Relaxed structures from a DFT study of As on Ge's site next to N on O's site in GeO2 (P42/mnm)

They can include metastable forms and reference structures, such as a clean host or a free molecule. Learned potentials proposed many of the starting structures, and made any amorphous part.

A periodic cell (AsGe47NO95, charge +1, net moment 1 μB), relaxed in HSE06:
144
Lattice="0 8.8155 8.5845 8.8155 0 -8.5845 0 8.8155 -8.5845" pbc="T T T"
O 7.467 7.471 -14.311
Ge 8.805 8.825 -14.276
O 7.961 5.261 -12.875
Ge 6.611 6.61 -12.867
O 5.261 7.961 -12.876
O 7.958 9.673 -12.872
O 7.464 7.466 -11.443
Ge 4.408 8.818 -11.446
O 5.755 10.169 -11.445
O 7.461 11.876 -11.445
Ge 8.812 13.223 -11.446
O 7.964 5.259 -10.016
Ge 6.611 6.613 -10.013
O 5.261 7.966 -10.017
O 3.543 9.668 -10.013
O 7.961 9.67 -10.012
Ge 6.612 11.019 -10.015
O 5.258 12.372 -10.01
O 7.962 14.088 -10.013
O 7.456 3.066 -8.589
O 5.755 5.756 -8.585
O 3.069 7.456 -8.594
O 7.463 7.464 -8.584
Ge 4.413 8.818 -8.586
O 1.316 10.128 -8.581
O 5.754 10.17 -8.584
O 7.461 11.877 -8.584
Ge 8.813 13.218 -8.586
O 7.503 16.315 -8.58
O 7.956 0.86 -7.203
Ge 6.587 2.228 -7.16
O 5.257 3.558 -7.152
O 3.563 5.252 -7.152
O 7.963 5.258 -7.153
Ge 2.246 6.569 -7.158
Ge 6.611 6.612 -7.155
N 0.856 7.959 -7.183
O 5.258 7.964 -7.153
O 3.536 9.663 -7.156
O 7.96 9.67 -7.154
Ge 6.612 11.019 -7.153
O 5.258 12.372 -7.158
O 7.968 14.095 -7.156
Ge 2.208 11.032 -7.139
Ge 6.599 15.423 -7.139
O 5.767 1.346 -5.729
O 7.469 3.048 -5.729
O 3.058 3.059 -5.725
Ge 4.411 4.405 -5.712
O 1.351 5.758 -5.722
O 5.757 5.757 -5.725
O 3.057 7.464 -5.722
O 7.465 7.466 -5.725
Ge 4.408 8.817 -5.721
O 1.344 10.164 -5.726
O 5.755 10.169 -5.723
O 3.057 11.873 -5.717
O 7.462 11.876 -5.723
Ge 4.408 13.223 -5.724
Ge 8.814 13.222 -5.721
O 5.758 14.573 -5.717
O 3.553 0.854 -4.293
Ge 6.607 2.208 -4.292
O 5.262 3.553 -4.29
O 3.555 5.26 -4.29
O 7.961 5.262 -4.293
Ge 2.203 6.612 -4.288
Ge 6.611 6.613 -4.299
O 0.852 7.963 -4.276
O 5.265 7.964 -4.291
O 3.554 9.669 -4.29
O 7.961 9.67 -4.292
Ge 2.205 11.02 -4.283
Ge 6.61 11.021 -4.292
O 0.854 12.369 -4.292
O 5.261 12.369 -4.291
O 3.553 14.078 -4.293
O 3.055 3.055 -2.866
Ge 0.003 4.407 -2.86
Ge 4.406 4.409 -2.859
O 1.354 5.754 -2.858
O 5.76 5.76 -2.866
O 3.062 7.461 -2.858
O 7.471 7.473 -2.861
Ge 4.408 8.812 -2.86
O 1.349 10.166 -2.859
O 5.771 10.16 -2.853
O 3.058 11.874 -2.859
O 7.471 11.86 -2.853
Ge 4.405 13.226 -2.87
O 1.343 14.587 -2.856
O 5.756 14.573 -2.859
O 3.044 16.287 -2.856
Ge 0.002 8.813 -2.849
Ge 2.208 2.206 -1.446
O 0.852 3.541 -1.426
O 3.557 5.258 -1.424
Ge 2.203 6.612 -1.428
Ge 6.61 6.607 -1.446
O 0.855 7.961 -1.424
O 5.274 7.963 -1.426
O 3.556 9.667 -1.432
O 7.972 9.658 -1.394
Ge 2.202 11.019 -1.429
Ge 6.578 11.052 -1.427
O 0.849 12.37 -1.433
O 5.254 12.376 -1.435
O 3.559 14.072 -1.434
Ge 2.227 15.403 -1.43
O 0.832 16.798 -1.407
O 3.037 3.036 0
Ge 0.001 4.413 -0.001
Ge 4.408 4.407 0
O 1.353 5.755 0.001
O 5.779 5.778 0
O 3.06 7.462 0.001
Ge 0 8.816 0.002
Ge 4.402 8.814 -0.001
As 8.801 8.83 -0.018
O 1.351 10.168 0.001
O 5.75 10.174 -0.005
O 3.059 11.875 0
Ge 4.41 13.221 -0.002
O 1.359 14.561 -0.009
O 0.851 3.544 1.428
O 3.557 5.258 1.427
Ge 2.202 6.613 1.431
O 0.854 7.962 1.43
O 5.271 7.964 1.428
O 3.557 9.668 1.431
Ge 2.204 11.019 1.429
O 0.851 12.373 1.431
Ge 0 4.408 2.862
O 1.353 5.755 2.861
O 3.06 7.462 2.861
Ge -0.001 8.816 2.854
Ge 4.407 8.815 2.862
O 1.349 10.166 2.86
Ge 2.205 6.611 4.29
O 0.855 7.96 4.287
Ge 2.203 11.019 4.285
O 0.851 12.366 4.294
Ge 0.003 8.812 5.699
O 1.343 10.16 5.724

A periodic cell (AsGe47NO95), relaxed in HSE06:
144
Lattice="0 8.8155 8.5845 8.8155 0 -8.5845 0 8.8155 -8.5845" pbc="T T T"
O 7.47 7.46 -14.311
Ge 8.813 8.813 -14.308
Ge 6.617 6.606 -12.877
O 7.968 9.674 -12.88
O 7.482 7.455 -11.459
O 5.755 10.199 -11.459
Ge 8.804 4.419 -11.443
Ge 4.442 8.781 -11.429
Ge 8.809 8.809 -11.448
O 7.474 11.879 -11.447
O 7.953 5.27 -10.015
Ge 6.563 6.659 -10.006
N 5.249 7.973 -9.986
O 3.539 9.684 -9.967
O 7.953 9.664 -10.012
Ge 6.611 11.017 -10.026
O 5.262 12.371 -10.012
O 7.962 14.077 -10.011
O 7.461 3.058 -8.582
Ge 4.412 4.408 -8.581
Ge 8.804 4.419 -8.593
O 5.778 5.725 -8.56
O 7.498 7.445 -8.56
O 3.048 7.494 -8.568
As 4.441 8.783 -8.626
Ge 8.814 8.81 -8.581
O 5.729 10.175 -8.568
O 7.457 11.862 -8.586
O 7.959 0.853 -7.152
Ge 6.608 2.203 -7.153
O 3.55 5.266 -7.153
Ge 6.639 6.584 -7.156
O 0.85 7.961 -7.154
O 5.254 7.969 -7.182
O 3.582 9.641 -7.216
O 7.957 9.673 -7.153
Ge 2.185 11.038 -7.164
O 5.262 12.372 -7.154
O 7.966 14.073 -7.155
Ge 6.611 15.427 -7.153
O 5.254 3.548 -7.147
O 7.97 5.253 -7.144
Ge 2.196 6.611 -7.145
Ge 6.612 11.027 -7.145
O 5.758 1.352 -5.722
O 3.057 3.055 -5.717
O 7.466 3.058 -5.724
Ge 4.403 4.41 -5.722
O 1.352 5.76 -5.719
O 5.753 5.768 -5.726
O 3.062 7.471 -5.726
O 7.455 7.47 -5.727
Ge 4.409 8.814 -5.724
Ge 8.813 8.82 -5.722
O 1.368 10.156 -5.736
O 5.752 10.161 -5.726
O 3.067 11.855 -5.736
O 7.463 11.87 -5.719
Ge 4.41 13.225 -5.724
O 5.763 14.568 -5.726
O 3.563 0.844 -4.272
Ge 2.211 2.196 -4.284
Ge 6.612 2.212 -4.295
O 0.855 3.553 -4.285
O 5.263 3.567 -4.295
O 3.552 5.265 -4.291
O 7.962 5.261 -4.294
Ge 2.204 6.615 -4.288
Ge 6.612 6.611 -4.293
O 0.862 7.967 -4.296
O 5.261 7.962 -4.297
O 3.555 9.668 -4.3
O 7.958 9.671 -4.291
Ge 2.206 11.017 -4.294
Ge 6.608 11.018 -4.288
O 0.858 12.365 -4.296
O 5.256 12.361 -4.296
O 3.549 14.071 -4.296
O 7.965 14.073 -4.299
O 5.27 16.769 -4.307
O 3.06 3.054 -2.854
Ge 4.407 4.408 -2.86
O 1.35 5.763 -2.86
O 5.758 5.759 -2.861
O 3.059 7.468 -2.861
O 7.464 7.465 -2.861
Ge 4.408 8.815 -2.86
O 1.35 10.166 -2.863
O 5.755 10.163 -2.861
O 3.057 11.873 -2.863
O 7.46 11.873 -2.86
Ge 0.001 13.222 -2.86
Ge 4.414 13.229 -2.863
O 1.343 14.564 -2.862
O 5.768 14.556 -2.875
O 3.024 16.284 -2.875
Ge 2.19 2.218 -1.423
O 0.848 3.559 -1.431
O 3.554 5.264 -1.431
Ge 2.2 6.615 -1.429
Ge 6.611 6.612 -1.43
O 0.857 7.968 -1.431
O 5.261 7.962 -1.43
O 3.554 9.669 -1.43
O 7.959 9.669 -1.431
Ge 2.204 11.018 -1.43
Ge 6.608 11.022 -1.429
O 0.853 12.369 -1.426
O 5.255 12.366 -1.431
O 3.559 14.085 -1.427
Ge 2.206 15.427 -1.441
O 0.852 16.777 -1.427
O 1.336 1.359 0.005
O 3.048 3.071 0.005
Ge 4.408 4.413 0.001
O 1.349 5.762 0.002
O 5.758 5.759 0
O 3.058 7.466 0
O 7.464 7.464 0
Ge 4.408 8.815 0.003
Ge 8.81 8.815 0.001
O 1.349 10.166 0.002
O 5.757 10.165 0
O 3.057 11.874 0.002
Ge 0 13.223 0.001
O 1.36 14.582 -0.002
O 0.849 3.558 1.428
O 3.554 5.263 1.432
Ge 2.204 6.615 1.432
O 0.86 7.969 1.438
O 5.261 7.962 1.432
O 3.554 9.668 1.435
Ge 2.206 11.016 1.433
O 0.854 12.369 1.431
Ge 0.005 4.403 2.865
O 1.349 5.757 2.86
O 3.055 7.465 2.863
Ge 4.408 8.815 2.87
O 1.352 10.166 2.867
Ge 0.005 13.218 2.865
Ge 2.196 6.61 4.289
O 0.841 7.96 4.29
Ge -0.001 8.816 5.724
O 1.354 10.163 5.731

A periodic cell (AsGe47NO95, charge +1, net moment 1 μB), relaxed in DD-r2SCAN (24.9% exact exchange):
144
Lattice="0 8.7384 8.5328 8.7384 0 -8.5328 0 8.7384 -8.5328" pbc="T T T"
O 7.403 7.409 -14.223
Ge 8.727 8.75 -14.187
O 7.889 5.218 -12.796
Ge 6.553 6.553 -12.788
O 5.217 7.889 -12.797
O 7.885 9.591 -12.792
O 7.402 7.404 -11.373
Ge 4.369 8.741 -11.376
O 5.701 10.078 -11.375
O 7.398 11.775 -11.375
Ge 8.735 13.108 -11.376
O 7.891 5.216 -9.955
Ge 6.553 6.555 -9.952
O 5.217 7.894 -9.956
O 3.509 9.586 -9.951
O 7.888 9.588 -9.95
Ge 6.554 10.923 -9.953
O 7.89 13.968 -9.951
O 5.215 12.262 -9.949
O 7.394 3.041 -8.536
O 5.703 5.703 -8.532
O 3.045 7.393 -8.541
O 7.4 7.402 -8.531
Ge 4.374 8.741 -8.533
O 1.301 10.038 -8.528
O 5.701 10.078 -8.531
O 3.014 11.752 -8.531
O 7.398 11.776 -8.531
Ge 8.736 13.102 -8.533
O 5.725 14.463 -8.531
O 7.438 16.175 -8.528
O 7.883 0.855 -7.159
Ge 6.531 2.208 -7.116
O 5.214 3.524 -7.108
O 3.531 5.207 -7.108
O 7.89 5.215 -7.109
Ge 2.228 6.51 -7.114
Ge 6.554 6.554 -7.111
N 0.85 7.888 -7.139
O 5.215 7.892 -7.109
O 3.501 9.58 -7.112
O 7.888 9.589 -7.11
Ge 2.189 10.936 -7.094
Ge 6.554 10.923 -7.109
O 5.215 12.262 -7.113
O 7.896 13.975 -7.112
Ge 6.54 15.287 -7.094
O 5.714 1.331 -5.693
O 3.034 3.034 -5.689
O 7.407 3.024 -5.693
Ge 4.372 4.366 -5.677
O 1.337 5.704 -5.686
O 5.704 5.704 -5.689
O 3.034 7.401 -5.686
O 7.402 7.403 -5.689
Ge 4.37 8.739 -5.686
O 1.329 10.074 -5.691
O 5.701 10.078 -5.687
O 3.033 11.772 -5.681
O 7.399 11.775 -5.687
Ge 4.369 13.107 -5.687
Ge 8.737 13.107 -5.686
O 5.705 14.443 -5.681
O 3.519 0.849 -4.265
Ge 6.549 2.189 -4.264
O 5.219 3.519 -4.263
O 3.521 5.217 -4.263
O 7.889 5.219 -4.265
Ge 2.184 6.554 -4.261
Ge 6.554 6.555 -4.272
O 5.221 7.892 -4.263
O 3.52 9.587 -4.263
O 7.888 9.588 -4.266
Ge 2.185 10.923 -4.256
Ge 6.552 10.925 -4.265
O 0.849 12.259 -4.265
O 5.218 12.259 -4.264
O 3.519 13.958 -4.266
O 0.847 7.891 -4.249
Ge 4.366 13.11 -2.851
O 3.031 3.032 -2.848
Ge 0.003 4.369 -2.841
Ge 4.368 4.37 -2.841
O 1.34 5.701 -2.839
O 5.706 5.707 -2.848
O 3.037 7.398 -2.839
O 7.408 7.41 -2.842
Ge 0.002 8.736 -2.83
Ge 4.369 8.735 -2.841
O 1.334 10.075 -2.84
O 5.718 10.068 -2.834
O 3.034 11.773 -2.84
O 7.408 11.759 -2.834
O 5.703 14.443 -2.84
O 1.328 14.457 -2.837
O 3.02 16.148 -2.837
Ge 2.189 2.187 -1.436
O 0.847 3.508 -1.416
O 3.523 5.215 -1.415
Ge 6.551 6.549 -1.436
Ge 2.184 6.554 -1.418
O 0.85 7.888 -1.414
O 5.23 7.891 -1.416
O 3.522 9.585 -1.422
O 7.9 9.576 -1.384
Ge 2.183 10.923 -1.419
Ge 6.523 10.953 -1.417
O 0.844 12.259 -1.423
O 5.211 12.265 -1.425
O 3.525 13.952 -1.424
Ge 2.206 15.271 -1.42
O 0.827 16.649 -1.397
Ge 0.001 4.375 0.001
Ge 4.369 4.369 0.002
O 1.338 5.702 0.002
O 3.036 7.4 0.002
Ge -0.001 8.739 0.003
Ge 4.363 8.737 0.001
As 8.723 8.754 -0.017
O 1.337 10.076 0.002
O 5.698 10.082 -0.003
O 3.035 11.774 0.001
Ge 4.371 13.105 -0.002
O 1.345 14.431 -0.008
O 0.846 3.511 1.42
O 3.523 5.215 1.42
Ge 2.183 6.555 1.423
O 0.849 7.889 1.423
O 5.227 7.892 1.42
O 3.523 9.586 1.424
Ge 2.184 10.923 1.422
O 0.846 12.262 1.424
Ge 0 4.369 2.846
O 1.338 5.702 2.845
O 3.036 7.4 2.845
Ge -0.001 8.739 2.837
Ge 4.369 8.738 2.846
O 1.335 10.074 2.844
Ge 2.185 6.553 4.266
O 0.85 7.888 4.263
Ge 2.183 10.923 4.261
O 0.846 12.255 4.269
Ge 0.003 8.735 5.664
O 1.328 10.069 5.691

A periodic cell (AsGe47NO95), relaxed in DD-r2SCAN (24.9% exact exchange):
144
Lattice="0 8.7384 8.5328 8.7384 0 -8.5328 0 8.7384 -8.5328" pbc="T T T"
O 7.408 7.397 -14.225
Ge 8.737 8.736 -14.222
Ge 6.559 6.548 -12.799
O 7.896 9.592 -12.803
Ge 8.728 4.379 -11.374
O 7.421 7.391 -11.391
Ge 4.404 8.704 -11.361
Ge 8.733 8.732 -11.379
O 5.701 10.107 -11.391
O 7.411 11.778 -11.379
O 7.881 5.227 -9.955
O 7.881 9.582 -9.952
Ge 6.553 10.92 -9.966
O 5.219 12.26 -9.952
O 7.89 13.956 -9.951
Ge 6.511 6.596 -9.947
N 5.207 7.9 -9.926
O 3.506 9.601 -9.907
As 4.403 8.705 -8.575
O 7.399 3.034 -8.531
Ge 4.374 4.369 -8.53
Ge 8.728 4.38 -8.54
O 5.726 5.671 -8.508
O 3.024 7.432 -8.516
O 7.437 7.381 -8.508
O 5.675 10.083 -8.516
O 7.395 11.761 -8.535
O 3.548 9.559 -7.173
O 7.888 0.848 -7.11
Ge 6.55 2.183 -7.11
O 5.21 3.513 -7.104
O 3.517 5.222 -7.11
O 7.899 5.209 -7.1
Ge 6.58 6.528 -7.114
Ge 2.176 6.552 -7.103
O 0.846 7.888 -7.111
O 5.21 7.897 -7.139
O 7.885 9.591 -7.11
Ge 2.169 10.938 -7.121
Ge 6.555 10.931 -7.103
O 5.219 12.262 -7.111
O 7.894 13.952 -7.112
Ge 6.554 15.292 -7.11
O 5.705 1.337 -5.688
O 3.033 3.031 -5.684
O 7.404 3.034 -5.69
Ge 4.365 4.371 -5.688
O 1.338 5.706 -5.685
O 5.7 5.715 -5.693
O 3.038 7.408 -5.692
O 7.392 7.407 -5.693
Ge 4.371 8.737 -5.689
Ge 8.736 8.742 -5.688
O 1.354 10.064 -5.702
O 5.7 10.07 -5.692
O 3.043 11.754 -5.702
O 7.402 11.769 -5.685
Ge 4.371 13.109 -5.69
O 5.71 14.438 -5.692
Ge 2.193 2.177 -4.259
Ge 6.555 2.192 -4.27
O 0.851 3.518 -4.26
O 5.22 3.533 -4.269
O 3.519 5.221 -4.265
O 7.89 5.217 -4.269
Ge 2.186 6.557 -4.263
Ge 6.555 6.552 -4.267
O 0.858 7.895 -4.271
O 5.218 7.889 -4.271
O 3.522 9.586 -4.274
O 7.886 9.589 -4.265
Ge 2.187 10.921 -4.268
Ge 6.551 10.922 -4.263
O 5.213 12.25 -4.271
O 0.853 12.254 -4.27
O 3.516 13.95 -4.27
O 7.894 13.952 -4.274
O 5.227 16.619 -4.281
O 3.53 0.839 -4.247
O 5.716 14.425 -2.859
O 3 16.145 -2.858
O 3.037 3.029 -2.837
Ge 4.369 4.369 -2.843
O 1.336 5.709 -2.843
O 5.706 5.706 -2.844
O 3.036 7.405 -2.844
O 7.401 7.402 -2.844
Ge 4.37 8.738 -2.843
O 1.335 10.074 -2.846
O 5.703 10.072 -2.844
O 3.034 11.772 -2.846
O 7.398 11.771 -2.843
Ge 0.001 13.106 -2.843
Ge 4.375 13.113 -2.846
O 1.33 14.434 -2.846
Ge 2.171 2.198 -1.415
O 0.843 3.526 -1.422
O 3.521 5.22 -1.422
Ge 2.182 6.556 -1.421
Ge 6.554 6.554 -1.422
O 0.853 7.896 -1.422
O 5.218 7.889 -1.422
O 3.521 9.587 -1.422
O 7.887 9.587 -1.422
Ge 2.186 10.922 -1.422
Ge 6.551 10.926 -1.421
O 0.849 12.258 -1.418
O 5.212 12.254 -1.422
O 3.526 13.965 -1.419
Ge 2.187 15.292 -1.433
O 0.847 16.627 -1.419
O 1.323 1.344 0.004
O 3.026 3.046 0.004
Ge 4.37 4.374 0
O 1.335 5.708 0.002
O 5.706 5.706 0
O 3.034 7.403 0
O 7.402 7.402 0
Ge 0 8.733 0.003
Ge 4.37 8.738 0.003
Ge 8.733 8.737 0
O 1.335 10.074 0.001
O 5.704 10.073 0
O 3.033 11.772 0.001
Ge 0.001 13.107 0
O 1.346 14.451 -0.002
O 0.846 3.523 1.419
O 3.521 5.22 1.423
Ge 2.186 6.557 1.423
O 0.856 7.897 1.429
O 5.218 7.889 1.423
O 3.521 9.586 1.426
Ge 2.188 10.92 1.424
O 0.85 12.258 1.422
Ge 0.005 4.364 2.847
O 1.335 5.703 2.843
O 3.032 7.402 2.845
O 1.338 10.074 2.849
Ge 0.006 13.102 2.848
Ge 4.37 8.738 2.852
Ge 2.177 6.553 4.263
O 0.836 7.887 4.263
Ge 0 8.738 5.689
O 1.34 10.071 5.696

A periodic cell (AsGe47NO95, charge +1, net moment 1 μB), relaxed in r2SCAN:
144
Lattice="0 8.8232 8.6103 8.8232 0 -8.6103 0 8.8232 -8.6103" pbc="T T T"
O 7.473 7.478 -14.352
Ge 8.815 8.832 -14.318
O 7.967 5.267 -12.912
Ge 6.617 6.615 -12.904
O 5.267 7.967 -12.914
O 7.964 9.682 -12.909
O 7.472 7.474 -11.476
Ge 4.412 8.826 -11.48
O 5.759 10.177 -11.479
O 7.469 11.887 -11.479
Ge 8.82 13.234 -11.479
O 7.97 5.265 -10.045
Ge 6.617 6.619 -10.042
O 5.266 7.972 -10.046
O 3.546 9.679 -10.042
O 7.967 9.68 -10.041
Ge 6.618 11.028 -10.044
O 5.264 12.382 -10.04
O 7.967 14.101 -10.042
O 7.464 3.069 -8.613
Ge 4.413 4.41 -8.611
O 5.759 5.76 -8.609
O 3.073 7.465 -8.619
O 7.471 7.472 -8.608
Ge 4.417 8.826 -8.61
O 1.32 10.141 -8.605
O 5.758 10.177 -8.608
O 7.469 11.888 -8.608
Ge 8.82 13.229 -8.61
O 5.781 14.604 -8.609
O 7.506 16.327 -8.605
O 7.959 0.864 -7.218
Ge 6.593 2.23 -7.18
O 5.262 3.561 -7.173
O 3.564 5.259 -7.173
O 7.968 5.265 -7.174
Ge 2.245 6.578 -7.179
Ge 6.617 6.617 -7.176
N 0.859 7.965 -7.2
O 5.263 7.97 -7.174
O 3.539 9.673 -7.176
O 7.966 9.68 -7.175
Ge 2.211 11.043 -7.158
Ge 6.618 11.028 -7.174
O 5.264 12.382 -7.178
O 7.973 14.107 -7.176
Ge 6.603 15.435 -7.158
O 5.771 1.346 -5.745
O 3.061 3.063 -5.741
O 7.476 3.052 -5.745
Ge 4.414 4.409 -5.729
O 1.35 5.762 -5.738
O 5.76 5.761 -5.741
O 3.061 7.473 -5.738
O 7.472 7.474 -5.741
Ge 4.413 8.825 -5.737
O 1.345 10.173 -5.742
O 5.759 10.177 -5.739
O 3.062 11.885 -5.732
O 7.469 11.888 -5.739
Ge 4.412 13.235 -5.739
Ge 8.821 13.234 -5.737
O 5.761 14.584 -5.732
O 3.555 0.856 -4.304
Ge 6.613 2.21 -4.304
O 5.268 3.555 -4.302
O 3.556 5.267 -4.302
O 7.967 5.268 -4.304
Ge 2.205 6.618 -4.299
Ge 6.617 6.619 -4.311
O 0.854 7.968 -4.287
O 5.27 7.97 -4.303
O 3.556 9.679 -4.302
O 7.967 9.68 -4.305
Ge 2.207 11.03 -4.294
Ge 6.616 11.03 -4.303
O 0.856 12.379 -4.304
O 5.267 12.379 -4.303
O 3.554 14.092 -4.305
O 3.059 3.06 -2.874
Ge 0.003 4.411 -2.867
Ge 4.41 4.413 -2.867
O 1.354 5.757 -2.865
O 5.763 5.763 -2.874
O 3.066 7.469 -2.865
O 7.478 7.48 -2.868
Ge 0.002 8.821 -2.856
Ge 4.412 8.82 -2.867
O 1.349 10.174 -2.866
O 5.775 10.167 -2.86
O 3.062 11.886 -2.866
O 7.479 11.871 -2.86
Ge 4.409 13.237 -2.877
O 1.343 14.598 -2.864
O 5.76 14.584 -2.866
O 3.048 16.303 -2.864
Ge 2.211 2.209 -1.45
O 0.854 3.543 -1.429
O 3.559 5.264 -1.428
Ge 2.205 6.618 -1.431
Ge 6.614 6.612 -1.45
O 0.856 7.967 -1.427
O 5.28 7.968 -1.429
O 3.558 9.676 -1.435
O 7.977 9.669 -1.399
Ge 2.204 11.029 -1.432
Ge 6.586 11.061 -1.429
O 0.851 12.38 -1.436
O 5.26 12.386 -1.438
O 3.56 14.086 -1.437
Ge 2.228 15.418 -1.434
O 0.837 16.809 -1.414
O 3.042 3.042 0.001
Ge 0.001 4.417 0.001
Ge 4.411 4.411 0.001
O 1.353 5.759 0.003
O 3.064 7.47 0.003
Ge 0 8.823 0.003
Ge 4.406 8.822 0.001
As 8.811 8.835 -0.013
O 1.351 10.176 0.002
O 5.754 10.182 -0.003
O 3.062 11.887 0.001
O 1.358 14.573 -0.008
O 0.853 3.547 1.433
O 3.559 5.264 1.432
Ge 2.204 6.618 1.436
O 0.855 7.967 1.435
O 5.276 7.969 1.433
O 3.558 9.678 1.437
Ge 2.205 11.029 1.435
O 0.853 12.383 1.437
Ge 0 4.412 2.872
O 1.353 5.759 2.87
O 3.064 7.47 2.87
Ge -0.001 8.824 2.863
Ge 4.411 8.823 2.872
O 1.349 10.174 2.869
Ge 2.207 6.616 4.304
O 0.856 7.966 4.301
Ge 2.204 11.029 4.299
O 0.853 12.376 4.308
Ge 0.003 8.82 5.716
O 1.343 10.168 5.742
